{"compound": "Rh3Ir3Sc2B4", "space_group": "P2/m", "system": "Pt_Rh defect (site 1 of 3), 1 of 6 replaced", "method": "BLYP", "density of states within about 0.4 eV of the Fermi level [states/eV per atom]": 0.415}
{"compound": "AlSc2N", "space_group": "P63/mmc", "system": "Zn_Al defect, 1 of 8 replaced", "method": "HSE06 hybrid DFT", "density of states within about 0.4 eV of the Fermi level [states/eV per atom]": 0.419}
{"compound": "RuCo3Si8", "space_group": "Fmmm", "system": "Ni substituting for Co (site 2 of 2), 1 in 6", "method": "GGA-PBEsol", "density of states within about 0.4 eV of the Fermi level [states/eV per atom]": 0.393}
{"compound": "Mg5Si3", "space_group": "Fmmm", "method": "HSE06 hybrid DFT", "density of states within about 0.4 eV of the Fermi level [states/eV per atom]": 0.245}
{"compound": "Ta2Mo2SSe6I", "space_group": "Cm", "system": "far pair", "method": "HSE06+D3(BJ)", "remark": "doubtful: the average over energy may be far from the value at the Fermi level itself, and can even change the other way", "density of states within about 0.4 eV of the Fermi level [states/eV per atom]": 0.278}
{"compound": "MoTiHfSi6", "space_group": "P2", "system": "Sc_Ti defect, 1 of 4 replaced", "method": "r²SCAN+SOC", "density of states within about 0.4 eV of the Fermi level [states/eV per atom]": 0.276}
{"compound": "Sn4Ir4Sr3", "space_group": "I-42m", "system": "Sn_Ir× defect, supercell size: 33 atoms", "method": "r2SCAN meta-GGA", "density of states within about 0.4 eV of the Fermi level [states/eV per atom]": 0.316}
{"compound": "RhIr3La2Ge4", "space_group": "P-4m2", "system": "H_i× defect, supercell size: 30 atoms", "method": "rev-vdW-DF2", "density of states within about 0.4 eV of the Fermi level [states/eV per atom]": 0.547}